HSE06 predicts that C on O's site next to Sc on Zr's site in monoclinic ZrO2 (P21/c) (charge +1, spin 1, on the O site with 3 Zr at a mean 2.09 Å, about C1 symmetry, nucleus: Zr with 6 O at 2.10 to 2.23 Å and 1 C at 2.37 Å, 2.37 Å from the atom with the most spin) has an atomic f spin population ρ_f (PAW sphere) of 0.002 electrons.